(010) ordered Mg0.25Zn0.75O surface (Cm), 8.1 Å film by LDA (remark: doubtful: it includes the strain energy of another functional's geometry) => γ_surf 1.32 J/m2
quartz (silicon dioxide) (P3121), (0001) surface, 5.5 Å film by PW91 (remark: doubtful: it includes the strain energy of another functional's geometry) => γ_surf 2.16 J/m2 [expt.: SiO2 (quartz, P3121): mean surface energy 0.78 J/m² (powder)]
(11-20) InAlO3 surface (R3m), 8.1 Å film by GGA-PBEsol => γ_surf 1.42 J/m2
(100) alpha-NbPd3 surface, 7.9 Å film by GGA-PBEsol (remark: doubtful: it includes the strain energy of another functional's geometry) => γ_surf 2.48 J/m2